Computed values

We ran PBEsol+SOC on a titanium dopant on a cadmium site in cadmium cyanamide (CdCN₂) [R3̄m] (sublattice concentration 1/16) and found that its total magnetic moment per cell is 2 μB, its maximum local spin moment is 1.349 μB and its maximum absolute local orbital moment is 0.030 μB.